Nd<sub>2</sub>Ni<sub>12</sub>P<sub>7</sub> (P-6) by r2SCAN → shear modulus 77.9 GPa, elastic modulus (E) 204 GPa, negative ratio of transverse to axial strain 0.31, calculated density 7.61 g/cc, bulk modulus of elasticity 176 GPa, universal anisotropy index A^U 0.03
Cu3Zn (Pmmn) by r2SCAN → maximum ρλ over the transport axes 9.39 ×10⁻¹⁶ Ω m²